First-principles data

| crystal | system | method | remark | harmonic frequency ω of the band's lowest-frequency mode [cm⁻¹] | ω_harm (highest mode of the band) [cm⁻¹] |
|---|---|---|---|---|---|
| low-cristobalite SiO₂(101) (single-silanol coverage: 4.9 nm⁻²) | band of the torsion of OH bonded to Si (mixed with the torsion of NH2 bonded to N; 3 modes per cell) at the reacting site after the step O-MoCl4* + N2H4 → O-MoCl3(NHNH2)* + HCl (earlier: MoCl5 binds at O-H and loses Cl as HCl), A_cell = 1.6 nm² | r2SCAN+rVV10 | such values missed their lab check in r2SCAN+rVV10; the product may have lower forms; less sure, as it couples to atoms that were held | 530 | 545 |